Task: estimate the r2SCAN+rVV10 result for one cadmium atom on a free-standing graphene sheet with a four-atom vacancy (a carbon atom and its three bonded neighbours removed) (where it lands).
Answer: QTAIM charge of Cd 0.04 e, Hirshfeld magnetic moment of Cd 0.01 Bohr magnetons, total spin magnetic moment 0.99 Bohr magnetons and minimum Cd–C distance 3.71 angstrom

Task: estimate the r2SCAN meta-GGA result for Cd substituting for B at the (111) coherent twin boundary in BN in F-43m, No. 216 (a rotation twin, charge -1).
Answer: Bader charge of Cd at the site nearest the fault plane 1.08 e, d_min(Cd–X) at the site nearest the fault plane, X = any neighboring atom 1.934 angstrom, Bader charge on Cd in the bulk-like region far from the fault 1.08 e and shortest interatomic distance to Cd at a site far from the fault 1.938 angstrom

Q: What does r2SCAN (VASP) give for Cd substituting for In at the (111) coherent twin boundary in indium phosphide InP in F-43m, No. 216 (a rotation twin, charge -1)?
A: The Bader charge of Cd at the site nearest the fault plane is 0.6 e, the minimum Cd–P separation for the site nearest the fault plane is 2.565 angstrom, the off-site shift Δr(Cd) at the site closest to the fault is 0.00 angstrom, the Bader charge on Cd in the bulk-like region far from the fault is 0.6 e, the minimum Cd–P distance far from the fault plane is 2.562 angstrom and the Cd off-site displacement (far from the fault plane) is 0.00 angstrom.

Task: estimate the r2SCAN+rVV10 result for single Cd atom on free-standing monolayer 1H-WS2 with a single W vacancy (where it lands).
Answer: QTAIM charge of Cd 0.92 e, Hirshfeld magnetic moment of Cd 0.06 Bohr magnetons, total spin magnetic moment 2 Bohr magnetons, minimum Cd–S distance 2.61 angstrom and minimum Cd–W distance 3.26 angstrom

Task: estimate the r2SCAN meta-GGA result for Cd solute atom at an Ga lattice site near the I1 SF on (0001) of gallium nitride GaN in P63mc, No. 186 (charge -1).
Answer: Bader charge of Cd at the site nearest the fault plane 1.00 e, d_min(Cd–X) at the site nearest the fault plane, X = any neighboring atom 2.178 angstrom, Bader charge on Cd in the bulk-like region far from the fault 1.01 e and shortest interatomic distance to Cd at a site far from the fault 2.178 angstrom

Task: estimate the r2SCAN+rVV10 result for Cd single atom + V_Se(top) in free-standing 1T-PtSe2 monolayer (where it lands from above).
Answer: QTAIM charge of Cd 0.67 e, Hirshfeld magnetic moment of Cd 0.07 Bohr magnetons, total spin magnetic moment 2 Bohr magnetons and minimum Cd–Pt distance 2.66 angstrom

Q: What does r2SCAN meta-GGA give for an extra Cd atom in hydrogenated amorphous silicon nitride (SiN:H) with 20% H (charge 0, mean over cells) (remark: the glass is a bond-switching model)?
A: The Q_Bader(Cd) at the saddle point of the migration path is 0.57 e, the net spin moment at the transition state of migration is 0 Bohr magnetons, the distance between Cd and the closest neighboring atom in the activated state of migration is 2.16 angstrom and the host strain energy at the saddle point of the hop is 3.45 eV.

Task: estimate the r2SCAN+rVV10 result for one Cd atom on free-standing monolayer h-BN with a single N vacancy (where it lands from below).
Answer: QTAIM charge of Cd 0.04 e, Hirshfeld magnetic moment of Cd 0.41 Bohr magnetons, total spin magnetic moment 1 Bohr magnetons and minimum Cd–B distance 2.51 angstrom

Q: What does r2SCAN meta-GGA give for an extra Cd atom in fluorosilicate glass (SiOF) with 7% F (charge +1, mean over cells' lowest sites) (remark: the glass is a bond-switching model)?
A: The QTAIM charge of Cd is 0.89 e and the total spin magnetic moment is 1 Bohr magnetons.

Q: What does r2SCAN meta-GGA give for an interstitial Cd atom in OSG (SiCOH) with two methyl groups per three Si atoms (charge 0, mean over cells' lowest sites) (remark: the glass is a bond-switching model)?
A: The QTAIM charge of Cd is 0.09 e and the total spin magnetic moment is 0 Bohr magnetons.

Q: What does r2SCAN meta-GGA give for Cd on Mo's site at the coherent twin boundary on (112) in Mo in Im-3m?
A: The Bader charge of Cd at the site nearest the fault plane is -0.27 e, the d_min(Cd–X) at the site nearest the fault plane, X = any neighboring atom is 2.8 angstrom, the Bader charge on Cd in the bulk-like region far from the fault is -0.24 e, the shortest interatomic distance to Cd at a site far from the fault is 2.803 angstrom and the relaxation volume far from the fault is 3.1 Å3.

Q: What does r2SCAN (VASP) give for Cd_Ga at the (110) APB in gallium arsenide GaAs in F-43m, No. 216 (after sliding sideways from the ideal structure, charge -1)?
A: The Bader charge of Cd at the site nearest the fault plane is 0.3 e, the minimum Cd–Ga separation for the site nearest the fault plane is 2.476 angstrom, the off-site shift Δr(Cd) at the site closest to the fault is 0.02 angstrom, the Bader charge on Cd in the bulk-like region far from the fault is 0.5 e, the minimum Cd–As distance far from the fault plane is 2.574 angstrom and the Cd off-site displacement (far from the fault plane) is 0.01 angstrom.